r²SCAN predicts that MgTc2Zr3 in P4/mmm, tetragonal has a bulk modulus of 101 GPa.

r²SCAN gives Gd5Te7 in C2/m, monoclinic a bulk modulus of 50 GPa.